Li2TaSbO6 (R3) was studied in PET-OMat-S+D3(BJ) (machine-learned potential), where its elastic constant C44 equals 133.3 GPa, its Poisson's ratio (Hill average) equals 0.202, its longitudinal speed of sound in a polycrystal equals 6.676 km/s, its transverse speed of sound in a polycrystal equals 4.080 km/s and its elastic Debye temperature equals 613.1 K.